Crystal & Space group & Functional & Remark & Mixing energy relative to K$_2$Sn$_2$O$_3$ and Rb$_2$Sn$_2$O$_3$ in the R$\bar{3}$m structure [meV atom⁻¹] \\
\hline
RbKSn2O3 & R-3m & HSE & doubtful: it includes the strain energy of another functional's geometry & 5.552 \\